Simulation summary

Compound, Symmetry, Theory, Result
CaTi4Rh5, P4/mmm, r2SCAN meta-GGA, interband ε2 (0.5 eV) 100; interband ε2 (0.75 eV) 52; interband ε2 (1 eV) 28; interband ε2 (1.25 eV) 25; interband ε2 (1.5 eV) 21; interband ε2 (2 eV) 14
tetragonal Sc2ZrRh5Ge2, P4/mbm, r2SCAN meta-GGA, interband ε2 (3 eV) 16; interband ε2 (5 eV) 9.2